Calculated properties

PtSe4 (space group P21/c) by rVV10 -> bulk modulus 38 GPa
ZrW₂ (space group P6₃/mmc, #194) by PBEsol -> bulk modulus 225 GPa
SrLaCoH6 (space group F-43m) by PBEsol -> bulk modulus 67 GPa
Co7Pd3 (space group P-6m2) by MACE-MPA-0 (machine-learned potential) -> bulk modulus 186 GPa
V₄Fe₃CoPt₂Ni₆ (space group C2, #5) by MACE-MPA-0 (machine-learned potential) -> bulk modulus 202 GPa
WSiC₂ (space group R3m, #160) by PET-MAD-S 1.6 (machine-learned potential) -> bulk modulus 237 GPa
Mg₂CuAs₂O₈ (space group P-1, #2) by SevenNet-l3i5 (machine-learned potential) -> bulk modulus 68 GPa
Cu₂SnCl₆ (space group R-3, #148) by vdW-DF-cx -> bulk modulus 23 GPa
CaRuBN (space group P4/nmm) by PBEsol -> bulk modulus 157 GPa
Li₂ZnHfS₄ (space group P-42m, #111) by PBEsol -> bulk modulus 44 GPa
BaCaPtAl (space group R3m) by PBEsol -> bulk modulus 24 GPa
Mo₃TeSSe₄ (space group Cm, #8) by GFN1-xTB (tight binding) (remark: doubtful: it relaxed to a cell whose proportions differ from the given one's by over 8%) -> bulk modulus 56 GPa
MoCu₂Ru₂Ni₃ (space group Pmm2, #25) by r2SCAN -> bulk modulus 233 GPa
Mn₃FeB₃C (space group Pm, #6) by PBEsol -> bulk modulus 310 GPa
Y₄Ir₃Au (space group P4/mmm, #123) by PET-MAD-S 1.6 (machine-learned potential) -> bulk modulus 110 GPa
TiTaNbMn3 (space group I4/mmm) by MACE-MPA-0 (machine-learned potential) -> bulk modulus 232 GPa
AlPtPd2 (space group C2/m) by r2SCAN -> bulk modulus 203 GPa
Cs2MgI4 (space group I4/mmm) by MACE-MPA-0 (machine-learned potential) -> bulk modulus 14 GPa
Fe2Ni7 (space group P-31m) by EAM (force field) -> bulk modulus 217 GPa
Si₂Ge₃C₃ (space group Cm, #8) by PBEsol -> bulk modulus 152 GPa
Mg₂Rh₂Si (space group P4/mbm, #127) by PBEsol -> bulk modulus 129 GPa
CaPdAg (space group Imma, #74) by r2SCAN -> bulk modulus 83 GPa
ZrSeHI (space group R3m) by PET-MAD-S 1.6+D3(BJ) (machine-learned potential) -> bulk modulus 38 GPa
TiCu3Ag5 (space group Imm2) by PET-OMat-S (machine-learned potential) -> bulk modulus 107 GPa